Ta substituting for Al at the Σ3 (112)[1-10] symmetric tilt grain boundary in CsCl-type NiAl, with 1.24 solute atoms per square nanometre by r²SCAN (remark: not checked against measurements) → segregation energy from the same sort of site in bulk NiAl (negative if bound) (most stable site) -0.07 eV